HSE06 gives CuBaAs (P6₃/mmc, no. 194) (remark: doubtful: it includes the strain energy of another functional's geometry) a heat of formation of -0.93 eV atom⁻¹.
r²SCAN+D3(BJ) predicts that SiGeS2Se2 (C2/m) (2 + 2 superlattice) has a heat of formation of -0.49 eV atom⁻¹.